{"compound": "Ge-doped In2O3 (Ia-3, 6.25% of In sites substituted, 1.9×10²¹ cm⁻³)", "system": "periodically repeated neutral dopants, site with 6 O neighbors and point symmetry -3, r2SCAN lattice constants of the pristine host, no SOC", "method": "DFT-r2SCAN", "remark": "not checked against measurements; another form is close in energy, and other methods may prefer it", "rigid-band Fermi level above the CBM of the pristine host at the same electron density [eV]": 1.691, "g(E_F) of the undoped host in the rigid-band model at equal electron concentration [per eV per cm³]": 2.4e+21}
{"compound": "Ce-doped β-Ga2O3 (C2/m, 8.33% of Ga sites substituted, 3.2×10²¹ cm⁻³)", "system": "charge-neutral periodic doping, site bonded to 6 oxygen atoms, cell fixed to the undoped r2SCAN lattice, no spin-orbit interaction", "method": "DFT-r2SCAN", "remark": "not checked against measurements; dopant states pin the Fermi level, so the carrier count is an estimate", "rigid-band Fermi level above the CBM of the pristine host at the same electron density [eV]": 0.629, "g(E_F) of the undoped host in the rigid-band model at equal electron concentration [per eV per cm³]": 1.1e+21}
{"compound": "R3m-phase InGaZnO4 doped on the Ga site at Nb/(Nb + Ga) = 25 at.% (3.1×10²¹ Nb atoms/cm³)", "system": "crystalline, Ga and Zn in distinct layers, ordered neutral dopants, lattice constants fixed at pristine r2SCAN values, dopant site symmetry m, SOC neglected", "method": "HSE06 on r2SCAN geometries", "remark": "not checked against measurements; another form is close in energy, and other methods may prefer it", "rigid-band Fermi level above the CBM of the pristine host at the same electron density [eV]": 2.006, "g(E_F) of the undoped host in the rigid-band model at equal electron concentration [per eV per cm³]": 3.2e+21}
{"compound": "As-doped Si (Fd-3m, 9.2×10²⁰ cm⁻³, 1.85 at.% substitutional As)", "system": "periodic neutral impurities, r2SCAN lattice of the undoped host, spin-orbit coupling neglected", "method": "LAK on r2SCAN geometries", "remark": "not checked against measurements", "rigid-band Fermi level above the CBM of the pristine host at the same electron density [eV]": 0.255, "g(E_F) of the undoped host in the rigid-band model at equal electron concentration [per eV per cm³]": 6.6e+21}